The (100) surface of Hf2WSi2 (P4/mbm) (9.9 Å film) was studied in PBEsol, where its density of states within about 0.2 eV of the Fermi level equals 0.700 states/eV per atom. Lu2SnCl2 (P-3m1) was studied in HSE06+D3(BJ), where its density of states within about 0.2 eV of the Fermi level equals 0.093 states/eV per atom. Within MS1, the (100) surface of CrMnAl (I4mm) (7.1 Å film) (remark: doubtful) is found to have a density of states within about 0.2 eV of the Fermi level of 0.528 states/eV per atom, a spin polarisation near the Fermi level of 7.64 % and a largest spin moment on one atom of 3.648 μB. Within r2SCAN, cubic AsMgPt (F4̄3m, No. 216) is found to have a density of states within about 0.2 eV of the Fermi level of 0.412 states/eV per atom and a mean Fermi velocity of 7.394 10⁵ m/s.